We ran HSE06 on r2SCAN geometries on a Ga atom (bonded to 5 O; 3.40 Å from the defect) at an O vacancy holding one H (charge +1; as H on metal; the missing O was bonded to 3 Ga; nearest metals Ga at 1.9 Å, Ga at 2.2 Å, Ga at 2.5 Å, Ga at 3.4 Å and Ga at 3.4 Å) in amorphous In-Ga-O with In:Ga = 1:5 (remark: such values missed their lab check; a learned potential made the glass; includes a lasting rearrangement of the glass) and found that its quadrupole coupling C_Q of ⁷¹Ga is 12.0 MHz.
When the band of the bend of OH bonded to three Al (the lower in wavenumber of 2 such; 4 modes per cell) at the reacting site before the step O-H* + HfCl4 → O-HfCl3* + HCl on hydroxylated α-Al2O3(1-102) slab bearing 4.1 terminal and 4.1 bridged OH per square nanometer of surface (1.2 nm² cell) is calculated with rev-vdW-DF2 (remark: not checked against measurements), the infrared intensity (per cell, field normal to the surface) is 36 km/mol.
We ran ωB97M-V//PBE0-D3(BJ) on the gas-phase reaction LaCp2(tBu) → LaCp2 + tBu (remark: not checked against measurements) and found that its Gibbs energy of reaction at 700 K and 1 bar is 85 kJ/mol.
We ran DD-r2SCAN on the point defect Ir(Zr) in monoclinic zirconium oxide (net spin 1 μB at charge 0 and 0 μB at charge -1) (remark: such values missed their lab check) and found that its vertical emission energy if radiative (electron capture at charge 0) is 2.20 eV and its vertical photoionization energy (electron release from charge -1) is 3.88 eV.
When the gas-phase dissociative ionization e⁻ + Co(NH2)(iPr-amd) → Co(iPr-amd) + NH2⁺ + 2 e⁻ (iPr-amd: N,N'-diisopropylacetamidinato) is calculated with r2SCAN-D4//ωB97X-D3(BJ) (remark: not checked against measurements), the thermochemical threshold energy at 0 K is 14.70 eV.
We ran HSE06 on r2SCAN geometries on an O atom (bonded to 2 In and 2 Zn at 1.96 to 2.24 Å) in amorphous In-Zn-O with In:Zn = 1:5 (defect-free, quenched sample 3) (remark: such values missed their lab check; a learned potential made the glass) and found that its quadrupole coupling C_Q of ¹⁷O is 2.62 MHz.
We ran HSE06 on r2SCAN geometries on an O atom (bonded to 3 Ga; 3.62 Å from the defect) at an O vacancy holding one H (charge -1; as H on metal; the missing O was bonded to 1 In and 2 Ga; nearest metals Ga at 1.8 Å, In at 2.1 Å, Ga at 2.4 Å, In at 3.0 Å and Ga at 3.6 Å) in amorphous In-Ga-O with In:Ga = 1:2 (remark: such values missed their lab check; a learned potential made the glass; it may ionize in a larger cell; metals trap two of the electrons, and in HSE06 such forms are almost never as stable as charge +1) and found that its quadrupole coupling C_Q of ¹⁷O is 6.31 MHz.
We ran r2SCAN+rVV10 on the band of the antisymmetric C-H stretch of CH3 bonded to Si (4 modes per cell) at the reacting site after the step O-H* + SiMe3(OMe) → O-SiMe2(OMe)* + CH4 on Q³ α-cristobalite SiO2(101) surface (4.9 SiOH nm⁻²) (1.6 nm² cell) (remark: such values missed their lab check in r2SCAN+rVV10; the product may have lower forms) and found that its harmonic wavenumber (intensity-weighted mean) is 3102 cm-1, its anharmonic wavenumber (Morse estimate) is 2976 cm-1 and its harmonic wavenumber with D in place of H is 2295 cm-1.
When the reaction MoH2(EtCp)2* → MoH(EtCp)2* + H* on Mo(110) precovered with 9.1 NH per nm² (1.75 nm² cell) is calculated with harmonic transition-state theory on r2SCAN+rVV10//rev-vdW-DF2 (remark: the same calculation in rev-vdW-DF2 missed its lab check on clean surfaces' barriers; the layer rearranges into a higher form than its reference, and a lower one may exist; an adsorbate's ring lies on the surface, and has nearly left its metal; the layer has a lower arrangement that the search missed; the barrier may be far too high, as the path may not begin at the reactant's lowest pose; may be too fast, as any rise to the separated fragments isn't counted), the log10 of the forward rate constant in s⁻¹ (200 °C) is 9.3, the log10 of the forward rate constant in s⁻¹ (300 °C) is 10.0 and the log10 of the forward rate constant in s⁻¹ (400 °C) is 10.4.
When O-deficient, Sr-doped monoclinic Hf0.5Zr0.5O2 (P21/c), 6.25% of cation sites holding Sr and 3.12% of O sites empty for charge neutrality (clamped to the polar phase's (001) plane at +2% biaxial strain, in its own lowest orientation, one quasi-random Hf15Zr15Sr2O62 cell) is calculated with HSE06 on r2SCAN+rVV10 geometries (remark: not checked against measurements), the highest filled level relative to the polar Pca21 film's (aligned at the anions) is 0.04 eV and the lowest empty level relative to the polar Pca21 film's (aligned at the anions) is 0.32 eV.
When the point defect H(i) in 2H-molybdenum(IV) sulfide in P6_3/mmc (net spin 1 μB at charge 0 and 0 μB at charge -1) is calculated with r²SCAN (remark: this method missed its lab check), the transition level above valence band (0/-1) is 0.85 eV and the transition level below conduction band (0/-1) is 0.14 eV.
We ran ωB97M-V/SMD//B3LYP-D4 on the TS3 structure on the aqueous-phase pathway for Ga–N scission of Ga(OH)F(H2O)-NHGa(OH)2(H2O) (a molecular model of GaN) by the HF2⁻ anion (3 further explicit waters, etchant at 1 mol/L, a path on which the metal first binds the new group; at this point: Ga-N breaks and H transfer) and found that its Ga-N Wiberg bond order (bond to the leaving group) is 0.12, its intrinsic atomic orbital charge on the central Ga is 1.40 e and its intrinsic atomic orbital charge on the leaving N is -0.99 e.
When a S(Ge)-Bi(Ge) pair in diamond-cubic germanium (at the measured lattice, charge +1, C3v symmetry, atom: the defect's S, with 3 Ge as neighbours) is calculated with r²SCAN, the on-site force constant (stiffest axis, with all other atoms held) is 8.01 eV/Å², the on-site force constant (middle axis, with all other atoms held) is 7.96 eV/Å² and the on-site force constant (softest axis, with all other atoms held) is 3.53 eV/Å².
When the gas-phase transition state leading from Pt(CH2CHCH2)2 and H2O to the oxidative-addition product PtH(CH2CHCH2)2(OH) (singlet path) is calculated with ωB97X-D3(BJ), the magnitude of the imaginary frequency is 1038 cm-1 and the total Hirshfeld charge on the first reactant's atoms is 0.16 e.
When the reaction SiHCl3* → SiHCl2* + Cl* on Ni/Si-terminated NiSi(111) precovered with 0.6 iPr-dad per nm² (1.54 nm² cell, iPr-dad: 1,4-diisopropyl-1,4-diazabutadiene) is calculated with harmonic transition-state theory on r2SCAN+rVV10//rev-vdW-DF2 (remark: the same calculation in rev-vdW-DF2 missed its lab check on clean surfaces' barriers; the path may rise further; any barrier to entering the layer is left out; only an estimate, as no saddle converged), the log10 of the reaction probability per collision from the gas (300 °C, if the layer doesn't block it) is -1.6.
We ran DD-PBE0 on HSE06 geometries on the point defect Ir(Ga) in beta-gallia in C2/m (charge +1, spin 1/2, on the Ga site with 6 O at a mean 2.00 Å, about Cs symmetry) and found that its net spin on all the Ga atoms is 0.01 electrons, its net spin on all the Ir atoms is 0.72 electrons and its net spin on all the O atoms is 0.27 electrons.
When O(i) migration in dimolybdenum carbide (Mo2C) in Pbcn (in the fastest direction, along [001]) is calculated with r2SCAN+rVV10 + harmonic transition-state theory on rescaled r2SCAN geometries and vibrations (remark: not checked against measurements; the lowest interstitial has a host atom off its site, which may take a high barrier to reach; in the undisturbed crystal it would dissolve less, bind to vacancies more strongly and perhaps move faster; most of the impurity would be trapped at vacancies, so a measured diffusivity would be lower; reaching this path from the most stable site may cost more), the log10 of the diffusivity in m²/s (100 °C) is -17.7, the log10 of the diffusivity in m²/s (400 °C) is -12.8, the log10 of the diffusivity in m²/s (800 °C) is -10.6, the activation energy of diffusion (Arrhenius slope at 400 °C) is 0.79 eV and the log10 of the diffusion prefactor D0 in m²/s (400 °C) is -6.9.
When the reaction Si-N + H2S → Si-SH + H-N of one molecule with one Si-N bond in a-SiOCN containing 11 at.% H (Si40O40N18C10H14 cell) (at one 1.74 Å bond picked as typical, with the attacked Si bonded to 2 O and 2 N, and the leaving N to 3 Si at angles of 107° and 124° to the bond, at the transition state) is calculated with r2SCAN+rVV10 (remark: the glass is a bond-switching model), the distance from the attacked Si to the leaving N is 1.95 Å, the distance from the attacked Si to the molecule's S is 2.69 Å, the distance from the molecule's S to the transferred H is 1.83 Å and the distance from the leaving N to the transferred H is 1.08 Å.
When a surface Al atom (bonded to 6 Ni and 4 Al, and to Mg of the adsorbate; 0.1 Å below the adsorbate-free surface's top heavy atom) beside adsorbed MgCp2 (with a ligand detached from its metal) on clean NiAl(110) surface (coverage 1.08 per nm²) is calculated with r2SCAN ΔSCF on r2SCAN+rVV10 geometries (remark: its lab check passed, but had no case like this; partly dissociated, with a bond stretched by over 18%), the core-level Al 2p3/2 binding-energy shift (relative to the substrate's own line) is -0.15 eV, the initial-state part of the Al 2p3/2 shift (relative to the substrate's own line) is 0.07 eV and the final-state (screening) part of the Al 2p3/2 shift (relative to the substrate's own line) is -0.22 eV.
When the point defect Sb(Se) in α-germanium monoselenide in Pnma is calculated with DD-RSH-CAM (remark: may be too deep; this method missed its lab check), the transition level above valence band (0/-1) is 0.33 eV.
We ran ωB97M-V//ωB97X-D3(BJ) (ωB97X-V for some structures) on the ligand redistribution NiCl2(g) + SiH2Cl2(g) → NiHCl(g) + SiHCl3(g) and found that its Eckart tunneling factor at the highest transition state (100 °C) is 1, its Eckart tunneling factor at the highest transition state (200 °C) is 1, its Eckart tunneling factor at the highest transition state (300 °C) is 1 and its Eckart tunneling factor at the highest transition state (400 °C) is 1.
We ran LAK on r2SCAN geometries on an O atom (bonded to 1 In and 2 Ga; 2.90 Å from the defect) at an O vacancy with one H 2.5 Å away (charge +1; as H on metal; the missing O was bonded to 3 Ga; the metals nearest to the vacant site are Ga at 1.8 Å, Ga at 2.2 Å, Ga at 2.3 Å, Zn at 2.8 Å and Ga at 3.1 Å) in amorphous In-Ga-Zn oxide (In:Ga:Zn = 1:4:1) (remark: such values missed their lab check; a learned potential made the glass) and found that its quadrupole coupling C_Q of ¹⁷O is -4.94 MHz.
We ran HSE06 ΔSCF on r2SCAN+rVV10 geometries on a Cl atom (in BCl2; bonded to B; accepting an H bond from O; one of 2 alike) of the adsorbed product of the step O-H* + BCl3 → O-BCl2* + HCl on hydroxylated wurtzite ZnO(10-10) with 3.0 on-top OH, 3.0 μ-OH and 3.0 H2O per square nanometre (coverage 0.75 per nm²) (remark: not checked against measurements; the product may have lower forms) and found that its core-level Cl 2p3/2 binding-energy shift (relative to Cl bonded to B in gaseous BCl3) is -3.14 eV.
When C diffusing along the Σ11 (113)[1-10] STGB of fcc Au is calculated with r²SCAN (remark: this method missed its lab check), the energy of the substitutional C above the most stable state of C there is 0.26 eV and the energy of the interstitial C above the most stable state of C there is 0.00 eV.